Simulation summary

- melt-quenched amorphous InGaZnO4 (quench rate 3 K/ps), In atom (bonded to 6 O; 2.68 Å from the defect) at interstitial H (charge -1; as a hydroxyl; nearest metals Zn at 2.4 Å, Ga at 2.5 Å, In at 2.6 Å, In at 2.7 Å and Zn at 3.0 Å): r2SCAN (remark: such values missed their lab check, which had only other elements; a learned potential made the glass; it may ionize in a larger cell; metals trap two of the electrons, and in HSE06 such forms are almost never as stable as charge +1; includes a lasting rearrangement of the glass) ¹¹⁵In quadrupolar coupling constant C_Q 127 MHz, EFG asymmetry parameter η 0.84
- amorphous In-Ga-O with In:Ga = 2:1, In atom (bonded to 5 O at 2.02 to 2.22 Å), non-defective cell, melt-quench realization 1: r2SCAN (remark: such values missed their lab check, which had only other elements; a learned potential made the glass) ¹¹⁵In quadrupolar coupling constant C_Q 285 MHz, EFG asymmetry parameter η 0.31
- amorphous In-Ga-O with In:Ga = 1:1, In atom (bonded to 5 O at 2.04 to 2.32 Å), non-defective cell, melt-quench realization 2: LAK on r2SCAN geometries (remark: such values missed their lab check, which had only other elements; a learned potential made the glass; the sign means little, as η is near 1) ¹¹⁵In quadrupolar coupling constant C_Q -258 MHz
- a-In2O3, In atom (bonded to 6 O; 2.79 Å from the defect) at interstitial H (charge +1; as a hydroxyl; nearest metals In at 2.6 Å, In at 2.7 Å, In at 2.8 Å, In at 2.9 Å and In at 3.1 Å): LAK on r2SCAN geometries (remark: such values missed their lab check, which had only other elements; a learned potential made the glass) ¹¹⁵In quadrupolar coupling constant C_Q 253 MHz
- amorphous indium gallium zinc oxide with an atomic ratio of In:Ga:Zn = 2:1:3, In atom (bonded to 5 O; to 6 O without the defect; 2.10 Å from the defect) at an O vacancy (charge 0; the missing O was bonded to 2 In and 1 Zn; nearest metals Zn at 1.7 Å, In at 1.9 Å, In at 2.1 Å, In at 3.3 Å and Zn at 3.5 Å): HSE06 on r2SCAN geometries (remark: such values missed their lab check, which had only other elements; a learned potential made the glass; it may ionize in a larger cell) ¹¹⁵In quadrupolar coupling constant C_Q 302 MHz
- amorphous indium gallium zinc oxide with an atomic ratio of In:Ga:Zn = 5:1:6, In atom (bonded to 5 O at 2.03 to 2.32 Å), non-defective cell, melt-quench realization 2: HSE06 on r2SCAN geometries (remark: such values missed their lab check, which had only other elements; a learned potential made the glass) ¹¹⁵In quadrupolar coupling constant C_Q -261 MHz
- amorphous indium gallium zinc oxide with an atomic ratio of In:Ga:Zn = 3:1:2, In atom (bonded to 5 O; to 6 O without the defect; 2.48 Å from the defect) at an O vacancy (charge +2; the missing O was bonded to 3 In and 1 Zn; nearest metals In at 2.4 Å, In at 2.5 Å, In at 2.6 Å, Zn at 2.8 Å and In at 3.5 Å): r2SCAN (remark: such values missed their lab check, which had only other elements; a learned potential made the glass) ¹¹⁵In quadrupolar coupling constant C_Q -132 MHz, EFG asymmetry parameter η 0.89
- amorphous indium gallium zinc oxide with an atomic ratio of In:Ga:Zn = 4:2:3, In atom (bonded to 4 O and 1 H; to 4 O without the defect; 2.01 Å from the defect) at interstitial H (charge -1; as H on metal; nearest metals Zn at 1.7 Å, In at 2.0 Å, Zn at 2.4 Å, Ga at 3.2 Å and In at 3.2 Å): LAK on r2SCAN geometries (remark: such values missed their lab check, which had only other elements; a learned potential made the glass; usually not the lowest form at this charge) ¹¹⁵In quadrupolar coupling constant C_Q -338 MHz